DFT results

monoclinic β-Ga2O3 (C2/m) with 4.17% of the Ga atoms replaced by Se (1.6×10²¹ cm⁻³), periodically repeated neutral dopants, site with 4 O neighbors and point symmetry m, r2SCAN lattice constants of the pristine host, no SOC by LAK on r2SCAN geometries (remark: not checked against measurements; another form is close in energy, and other methods may prefer it) → mean energy of the majority-spin Se p level in the conduction band (above the valence band edge) 4.97 eV, bottom of the majority-spin Se p level in the conduction band (above the valence band edge) 4.49 eV, top of the majority-spin Se p level in the conduction band (above the valence band edge) 5.56 eV, filling of the majority-spin Se p level in the conduction band 0.0 %, share on Se of the majority-spin Se p level in the conduction band 40 %